Simulation summary

formula & space group & case & theory & remark & magnetization M [μB per atom] \\
\hline
SrMnSb₂ (101) surface & P4/nmm & 12.2 Å thick film & DFT-PBEsol & not the ground state & 0.69 \\
YMoO₃ (001) surface & Pnma & 10.4 Å thick film & DFT-PBEsol & not the ground state; doubtful & 0.03 \\
ZnVO₃ (010) surface & Cmcm & 20.3 Å thick film & DFT (LDA) & - & 0.20 \\
UCoP₂ (100) surface & P4/nmm & 3.7 Å thick film & BEEF-vdW & - & 0.56 \\
CuZn₂P₂O₈ (001) surface & P1̄ & 6.1 Å thick film & BEEF-vdW & - & 0.08 \\
PbRuTeO₆ (112̄0) surface & P312 & 5.3 Å thick film & HSE03 & - & 0.00 \\
K₂IrCl₂Br₄ (110) surface & C2/m & 11.5 Å thick film & DFT (r2SCAN) & - & 0.11 \\
TiCrP₈ & C2 & - & hybrid DFT (HSE06) & doubtful & 0.01 \\